Computed values

the reaction AlH(CH3)* → Al(CH3)* + H* on Al-terminated NiAl(100) by rev-vdW-DF2 => d_TS(Al-H), breaking bond 2.79 Å, imaginary frequency of the transition state (magnitude, rigid slab) 494 cm⁻¹, transition-state net Bader charge of the adsorbate -0.51 e, zero-point energy correction to the forward activation energy -0.06 eV